Calculated properties

AlAgO2 (space group I-42d) by DFT (r2SCAN) -> field gradient Vzz (O) -1.72 ×10²¹ V/m², field gradient's asymmetry (O) 0.36, quadrupole coupling size (O) 1.07 MHz, highest NQR line (O) 0.312 MHz
genthelvite (Be3Zn4Si3O12S) by DFT (r2SCAN) -> field gradient Vzz (Zn) -1.77 ×10²¹ V/m², field gradient's asymmetry (Zn) 0.00, quadrupole coupling size (Zn) 5.23 MHz, highest NQR line (Zn) 1.57 MHz, field gradient Vzz (Be) 0.00 ×10²¹ V/m², field gradient Vzz (Si) 0.33 ×10²¹ V/m²